{"formula": "amorphous SiO2 with 4.1 OH per nm²", "case": "etch step (*O)SiF3 + HF(g) + HF(g) → *OH + HF(g) + SiF4(g) (HF breaking the last Si-O back bond, with a second HF as the proton's relay; once the site has reacted with 1 HF), at a site where one Si atom starts bonded to F at 1.56, F at 1.57, F at 1.57, O at 1.59 Å, 1.45 nm² cell", "xc": "rev-vdW-DF2//r2SCAN+rVV10", "remark": "r2SCAN+rVV10 missed its lab check on barriers; one patch of a glass that a learned potential made; one site of one small amorphous model; the surface is metastable, as it has a lower form", "activation barrier (from the adsorbed state) [eV]": 1.36, "transition-state energy (relative to the separated reactants) [eV]": 0.12, "reverse barrier (from the adsorbed products) [eV]": 1.11}
{"formula": "amorphous Si3N4 film surface with NH2 and NH site densities of 4.3 and 4.3 nm⁻², respectively", "case": "reaction N-H* + Ru(EtCp)2 → N-Ru(EtCp)* + EtCpH (Ru(EtCp)2 = bis(ethylcyclopentadienyl)ruthenium), 1.16 nm² supercell", "xc": "HSE06-D3(BJ)//r2SCAN+rVV10", "remark": "r2SCAN+rVV10 missed its lab check on barriers; a higher saddle may lie on the way; a lower path may exist; crowded by its periodic images; its edge-sharing tetrahedra may be unusually reactive; one patch of a glass that a learned potential made; the slab has a lower form", "activation barrier (from the adsorbed state) [eV]": 2.73}